Computed values

O vacancy filled by one H in amorphous InGaZnO₄, charge 0, with H bonded to Zn at 1.66 Å, Zn at 1.81 Å, and 2.27 Å from the nearest O by r²SCAN (remark: a learned potential made the glass) -> net atomic charge of H from Bader analysis -0.45 e
tetragonal tantalum (space group P4₂/mnm), Hᵢ, most stable site, H next to 4 Ta by r²SCAN -> partial charge on hydrogen from Bader analysis -0.71 e, H Bader volume 4.7 Å3
TiTaN2 (space group I41/amd), H trapped at a vacancy of Ta, H next to 1 N, one Ti atom moved from its own site to a site of Ta by r²SCAN (remark: the real crystal is probably full of vacancies, unlike this ideal one) -> partial charge on hydrogen from Bader analysis 0.46 e, H Bader volume 2.2 Å3
cubic indium phosphide (space group F4̄3m), (110) cleavage with H occupying interstitial sites on the fracture plane, 2.03 H per nm² or 1 per 2 primitive cells of the plane, neutral cell, cut between atomic planes 2.09 Å apart, with In and P outermost on both sides, with H in the crystal before cleaving by r²SCAN -> partial charge on hydrogen from Bader analysis -0.42 e, closest H-P contact 1.453 angstrom, magnetic moment on the H atom 0.06 μB, elongation along the sheet normal 0.12 angstrom